Simulation summary

Q: What does CCSD(T)//ωB97X-D3(BJ) give for the gas-phase ion-pair formation e⁻ + SiH3(NEt2) → SiH3⁻ + NEt2⁺ (rearranged) + e⁻ (remark: not checked against measurements)?
A: The thermochemical reaction threshold ΔE(0 K) is 7.53 eV.

Task: estimate the r²SCAN-D4//ωB97X-D3(BJ) result for the gas-phase dissociative electron attachment e⁻ + AuI2 → AuI⁻ + I (remark: not checked against measurements).
Answer: thermochemical reaction threshold ΔE(0 K) 0.11 eV

Q: What does B2GP-PLYP-D3(BJ)//ωB97X-D3(BJ) give for the gas-phase dissociative electron attachment e⁻ + Al(Me-amd) → Al⁻ + Me-amd (Me-amd: N,N'-dimethylacetamidinato) (remark: not checked against measurements)?
A: The thermochemical reaction threshold ΔE(0 K) is 4.15 eV.

Q: What does PBE0-D3(BJ)//ωB97X-D3(BJ) give for the gas-phase dissociative electron attachment e⁻ + MoF(OH) → Mo(OH)⁻ + F (remark: not checked against measurements)?
A: The thermochemical reaction threshold ΔE(0 K) is 4.76 eV.

Task: estimate the r²SCAN-D4//ωB97X-D3(BJ) result for the gas-phase dissociative ionization e⁻ + ClO2F → ClO2⁺ + F + 2 e⁻ (remark: not checked against measurements).
Answer: thermochemical reaction threshold ΔE(0 K) 12.82 eV

Q: What does r²SCAN-D4//ωB97X-D3(BJ) give for the gas-phase ion-pair formation e⁻ + CoH(CO) → CoH⁻ + CO⁺ + e⁻ (remark: not checked against measurements; the double hybrid and the other functionals disagree; a ground state's spin is unsure)?
A: The thermochemical reaction threshold ΔE(0 K) is 15.03 eV.

Task: estimate the CCSD(T)//ωB97X-D3(BJ) result for the gas-phase dissociative electron attachment e⁻ + SiMeI → SiI + CH3⁻ (remark: not checked against measurements).
Answer: thermochemical reaction threshold ΔE(0 K) 2.94 eV

Task: estimate the B2GP-PLYP-D3(BJ)//ωB97X-D3(BJ) result for the gas-phase dissociative ionization e⁻ + GaFBr2 → GaFBr⁺ + Br + 2 e⁻ (remark: not checked against measurements).
Answer: thermochemical reaction threshold ΔE(0 K) 11.91 eV

Q: What does r²SCAN-D4//ωB97X-D3(BJ) give for the gas-phase dissociative ionization e⁻ + SiCl(OH)3 → Si(OH)3 + Cl⁺ + 2 e⁻ (remark: not checked against measurements)?
A: The thermochemical reaction threshold ΔE(0 K) is 17.98 eV.

Task: estimate the ωB97M-V//ωB97X-D3(BJ) result for the H⁺ + In + 2e⁻ channel in the electron ionization of gas-phase InH (remark: not checked against measurements).
Answer: thermochemical reaction threshold ΔE(0 K) 15.93 eV

Q: What does ωB97M-V//ωB97X-D3(BJ) give for the gas-phase ion-pair formation e⁻ + MoCp2H → MoCpH⁺ + Cp⁻ + e⁻ (remark: not checked against measurements)?
A: The thermochemical reaction threshold ΔE(0 K) is 9.47 eV.

Q: What does PBE0-D3(BJ)//ωB97X-D3(BJ) give for the gas-phase dissociative ionization e⁻ + SnHEt3 → SnEt3 + H⁺ + 2 e⁻ (remark: not checked against measurements)?
A: The thermochemical reaction threshold ΔE(0 K) is 16.72 eV.

Q: What does B2GP-PLYP-D3(BJ)//ωB97X-D3(BJ) give for the SbOF2 + F⁻ channel of DEA to gaseous SbOF3 (remark: not checked against measurements)?
A: The thermochemical reaction threshold ΔE(0 K) is 0.39 eV.

Task: estimate the PBE0-D3(BJ)//ωB97X-D3(BJ) result for the gas-phase dissociative ionization e⁻ + SnMe3(Me-amd) → SnMe2(Me-amd)⁺ + CH3 + 2 e⁻ (Me-amd: N,N'-dimethylacetamidinato) (remark: not checked against measurements).
Answer: thermochemical reaction threshold ΔE(0 K) 7.55 eV

Q: What does PBE0-D3(BJ)//ωB97X-D3(BJ) give for the gas-phase dissociative ionization e⁻ + OsS2 → OsS + S⁺ + 2 e⁻ (remark: not checked against measurements)?
A: The thermochemical reaction threshold ΔE(0 K) is 15.31 eV.

Task: estimate the r²SCAN-D4//ωB97X-D3(BJ) result for the gas-phase dissociative electron attachment e⁻ + MgCp(NHMe) → MgCp + NHMe⁻ (remark: not checked against measurements).
Answer: thermochemical reaction threshold ΔE(0 K) 2.63 eV